DFT results

r2SCAN+rVV10 gives monoclinic potassium tetrachlorochromate(II) [P21/c, monoclinic] a density of 2.40 g/cm³, an energy above competing phases of 13 meV/atom and a cohesive energy of 3.49 eV/atom.
r2SCAN gives trigonal SrCoTeO6 [P312, trigonal] a density of 5.16 g/cm³, an energy above competing phases of -26 meV/atom and a cohesive energy of 4.57 eV/atom.
r2SCAN+rVV10 gives Sr3Co2Te2O12 [P1] a formation energy of -1.9 eV per atom.
diffusion Monte Carlo on cohesion (with LDA's fixed nodes) predicts that rhombohedral Sc2BPS6 [R3, rhombohedral] has a cohesive energy by diffusion Monte Carlo of 4.69 eV per atom.
HSE06 gives monoclinic CdPoO3 [Cc, monoclinic] a calculated least direct gap of 3.77 eV.
r2SCAN gives hexagonal GdPtHg [P-62m, hexagonal] a bulk modulus of 107 GPa.
r2SCAN predicts that orthorhombic VMn2Si6 [C222, orthorhombic] has a magnetic moment of 0.0 μB per atom.
r2SCAN predicts that orthorhombic Y3O4Cl [Cmcm, orthorhombic] has a magnetic moment of 0.0 μB per atom.
r2SCANh predicts that SrCd2P2 [P-3m1] has a volume of 24 Å³ per atom.
r2SCAN gives BaSrPdTeO6 [I-4] a calculated band gap of 1.2 eV.
r2SCAN predicts that triclinic CsKCo2O4 [P1, triclinic] has a volume of 17 Å³ per atom.
r2SCAN gives KGaSi2O6 [C2] a volume of 15 Å³ per atom.
r2SCAN predicts that orthorhombic MnPb8O [Pmmn, orthorhombic] has a magnetic moment of 0.0 μB per atom.
r2SCAN+U predicts that geikielite (magnesium titanate) [R-3, rhombohedral] has a magnetic moment of 0.0 μB per atom.
r2SCAN+rVV10 predicts that PdS2Br6 [P-1] has a mass that the first step gives off as Br of 12.3 %.
r2SCAN+rVV10 predicts that tetragonal Na2CuCl2F2 [I4/mmm, tetragonal] has a formation energy of -2.0 eV per atom.
r2SCAN+U predicts that NiO2 [Pnnm] (no spin) has a formation energy of -0.6 eV per atom.
r2SCAN gives rhombohedral Ag3Au2Ga5O10 [R3m, rhombohedral] a formation energy of -1.4 eV per atom.
HSE06 predicts that cristobalite-type BAsO4 [I-4] has a calculated band gap of 6.8 eV.
r2SCAN+rVV10 gives monoclinic CsBiSe2 [P21/c, monoclinic] a magnetic moment of 0.0 μB per atom.
r2SCAN+rVV10 gives orthorhombic Cs3AgGe4 [Pmmn, orthorhombic] a calculated band gap of 1.1 eV.
HSE06 gives SrPa2O6 [P63/mcm] a calculated band gap of 5.0 eV.
r2SCAN predicts that cubic Mn6ZnGaC2 [Fm-3m, cubic] has a volume of 12 Å³ per atom.
r2SCAN predicts that tetragonal BeClF [I-4, tetragonal] has a magnetic moment of 0.0 μB per atom.